Computed values

## 4H-SiC, O–vacancy complex ($\mathrm{O_{i}}$–$\mathrm{V_{Si}}$), 4H polytype, charge -1, spin 1/2, on the hexagonal site of Si, about Cs symmetry, nucleus: C with 4 Si at 1.88 to 1.90 Å, 2.87 Å from the atom with the most spin
PBEsol on HSE06 geometries results
A$_{iso}$(¹³C): 8.85 MHz
¹³C anisotropic hyperfine parameter b (A∥ = a + 2b): 2.61 MHz
Voronoi atomic spin population ρ: 0.026 electrons

## C (Fd$\bar{3}$m, cubic), substitutional F impurity, charge +2, spin 1/2, about C3v symmetry, nucleus: C with 4 C at 1.53 to 1.57 Å, 2.31 Å from the atom with the most spin, mean of 6 alike
HSE06 results
A$_{iso}$(¹³C): 12.3 MHz
¹³C anisotropic hyperfine parameter b (A∥ = a + 2b): 1.34 MHz
Voronoi atomic spin population ρ: 0.011 electrons
s-projected spin magnetization within the atom's PAW sphere: 0.002 electrons
l = 1 component of the spin population in the atom's PAW sphere: 0.006 electrons